At the r2SCAN level, SrAg3Ga3 (R-3m) shows an interband part of Im ε(ω) at a photon energy of 3 eV of 9.8 and an interband part of Im ε(ω) at a photon energy of 5 eV of 3.7.

According to r2SCAN, TiWCr (I4mm) has an interband part of Im ε(ω) at a photon energy of 3 eV of 24 and an interband part of Im ε(ω) at a photon energy of 5 eV of 16.

According to r2SCAN, CaRh4Ge6 (I-42m) has an interband part of Im ε(ω) at a photon energy of 3 eV of 19 and an interband part of Im ε(ω) at a photon energy of 5 eV of 9.3.

According to r2SCAN+rVV10, VSe2 (R-3m) has an interband part of Im ε(ω) at a photon energy of 0.5 eV of 16, an interband part of Im ε(ω) at a photon energy of 0.75 eV of 9.0, an interband part of Im ε(ω) at a photon energy of 1 eV of 13, an interband part of Im ε(ω) at a photon energy of 1.25 eV of 18, an interband part of Im ε(ω) at a photon energy of 1.5 eV of 15 and an interband part of Im ε(ω) at a photon energy of 2 eV of 11.

At the r2SCAN level, PdPt6Zn (P4/mmm) shows an interband part of Im ε(ω) at a photon energy of 0.5 eV of 121, an interband part of Im ε(ω) at a photon energy of 0.75 eV of 81, an interband part of Im ε(ω) at a photon energy of 1 eV of 56, an interband part of Im ε(ω) at a photon energy of 1.25 eV of 39, an interband part of Im ε(ω) at a photon energy of 1.5 eV of 35 and an interband part of Im ε(ω) at a photon energy of 2 eV of 21.

According to r2SCAN, BaAg2Ga6 (Immm) has an interband part of Im ε(ω) at a photon energy of 3 eV of 17 and an interband part of Im ε(ω) at a photon energy of 5 eV of 4.3.

At the r2SCAN level, ordered YGe0.5Si0.5 (Amm2) shows an interband part of Im ε(ω) at a photon energy of 3 eV of 16 and an interband part of Im ε(ω) at a photon energy of 5 eV of 8.9.

According to r2SCAN+U, Ti4CO5 (C2/m) has an interband part of Im ε(ω) at a photon energy of 0.5 eV of 13, an interband part of Im ε(ω) at a photon energy of 0.75 eV of 9.8, an interband part of Im ε(ω) at a photon energy of 1 eV of 4.9, an interband part of Im ε(ω) at a photon energy of 1.25 eV of 8.0, an interband part of Im ε(ω) at a photon energy of 1.5 eV of 7.8 and an interband part of Im ε(ω) at a photon energy of 2 eV of 3.9.